DFT results

CaNi4In2Sn (R-3m) | PBEsol (remark: without LO-TO splitting) | maximum zone-center phonon frequency (no LO-TO splitting) 248 cm^-1
TiV3Mn8 (P-4m2) | PET-OMat-S (machine-learned potential) (remark: without LO-TO splitting) | maximum zone-center phonon frequency (no LO-TO splitting) 379 cm^-1